When one impact of a neutral 25 eV Xe atom on Si(100)-(2×1), with one F on each dimer atom (incident along the normal, on a line that passes 1.31 Å from Si 2.5 Å below the top and 0.63 Å from Si 3.9 Å below the top, slab at 0 K) is calculated with r²SCAN molecular dynamics (remark: one trajectory, not a mean), the max. Xe depth relative to the highest host atom (positive below, negative above) is 3.51 Å, the smallest projectile–F internuclear distance during the collision is 2.38 Å, the smallest projectile–Si internuclear distance during the collision is 2.26 Å, the energy of the most energetic Si recoil in the target is 1.48 eV and the energy of the most energetic F recoil in the target is 1.10 eV.